We ran r2SCAN meta-GGA on Al4Au3GeLa2 [P-4m2, tetragonal] and found that its electrons per atom (filled shells, Al 3p) is 2.2, its band centre from the Fermi level (filled shells, Al 3p) is -3.22 eV, its electrons per atom (filled shells, Ge 4s) is 1.3, its band centre from the Fermi level (filled shells, Ge 4s) is -8.74 eV, its electrons per atom (filled shells, Ge 4p) is 2.9 and its band centre from the Fermi level (filled shells, Ge 4p) is -3.56 eV.